Simulation summary

- Sr$_{13}$Mg$_2$ intermetallic (space group P$\bar{1}$, No. 2): r2SCAN compression modulus 13 GPa
- LiLuW$_2$O$_8$ (lithium lutetium tungsten oxide) (space group P2/c, No. 13): r2SCAN compression modulus 104 GPa
- C$_5$H$_6$N$_2$O$_2$S (space group P$\bar{1}$, No. 2): r2SCAN+rVV10 compression modulus 15 GPa
- Zn2Mn(AsO4)2 (space group P-1): r2SCAN+U compression modulus 83 GPa
- anti-B-sesquioxide-type Mg$_3$N$_2$: r2SCAN compression modulus 122 GPa
- C$_{10}$H$_{20}$CaN$_2$O$_8$S$_2$ (space group P$\bar{1}$, No. 2): r2SCAN+rVV10 compression modulus 23 GPa
- Sr$_2$CaS$_3$ (strontium calcium sulfide) (space group Immm, No. 71): r2SCAN+rVV10 compression modulus 57 GPa
- Y$_3$PtAu$_2$ intermetallic (space group P4/mmm, No. 123): r2SCAN compression modulus 102 GPa
- SrMn$_4$S$_8$ (strontium manganese sulfide) (space group R$\bar{3}$m, No. 166): r2SCAN compression modulus 39 GPa
- BaLa$_2$MgCo intermetallic (space group P4/mmm, No. 123): r2SCAN compression modulus 33 GPa
- MgCO$_3$·3H$_2$O nesquehonite: r2SCAN+rVV10 compression modulus 42 GPa
- MgZn$_2$WN$_4$ (magnesium zinc tungsten nitride) (space group I$\bar{4}$2m, No. 121): r2SCAN compression modulus 151 GPa
- Nb5Ge2Sb (space group I4/mcm): r2SCAN compression modulus 183 GPa
- Zr4GaAl (space group P4/mcc): r2SCAN compression modulus 108 GPa
- RhGaGe$_2$ (rhodium gallium germanide) (space group Cmcm, No. 63): r2SCAN compression modulus 122 GPa
- HfTi$_3$Al$_3$ intermetallic (space group P6$_3$/m, No. 176): r2SCAN compression modulus 120 GPa
- V$_2$Mn$_3$Si (vanadium manganese silicide) (space group Cmmm, No. 65): r2SCAN compression modulus 103 GPa
- MgPt$_2$Al$_2$ intermetallic (space group Pmmn, No. 59): r2SCAN compression modulus 132 GPa
- LaIr$_3$Al$_2$ intermetallic (space group P6/mmm, No. 191): r2SCAN compression modulus 178 GPa
- Hf$_2$AlB$_6$ (hafnium aluminum boride) (space group P6/mmm, No. 191): r2SCAN compression modulus 238 GPa
- Zr$_2$NiZn intermetallic (space group P4/mmm, No. 123): r2SCAN compression modulus 121 GPa
- Y$_2$CoIrAl$_4$ intermetallic (space group Amm2, No. 38): r2SCAN compression modulus 100 GPa
- Sr$_6$NiRu$_2$O$_{12}$ (strontium nickel ruthenium oxide) (space group C2/m, No. 12): r2SCAN+U compression modulus 127 GPa
- Sr$_2$PtSbN (space group P4/mmm, No. 123): r2SCAN+rVV10 compression modulus 71 GPa
- KTP-type TlTiO(PO$_4$): r2SCAN compression modulus 90 GPa
- BaRhAl$_4$ intermetallic (space group Pmma, No. 51): r2SCAN compression modulus 58 GPa
- Ba$_3$Sn$_2$P$_4$ (barium tin phosphide) (space group P2$_1$/c, No. 14): r2SCAN+rVV10 compression modulus 43 GPa
- ordered SnTe$_{0.5}$S$_{0.5}$ (space group Pmc2$_1$, No. 26): r2SCAN+rVV10 compression modulus 29 GPa
- Nb$_{10}$Si$_6$C (space group P$\bar{3}$1m, No. 162): r2SCAN compression modulus 212 GPa
- Sc$_6$ReO$_{12}$ (scandium rhenium oxide) (space group R$\bar{3}$, No. 148): r2SCAN compression modulus 179 GPa
- Li₆CuB₄O₁₀ (space group P-1): r2SCAN compression modulus 68 GPa
- Y$_2$NiZn$_7$ intermetallic (space group P$\bar{4}$m2, No. 115): r2SCAN compression modulus 90 GPa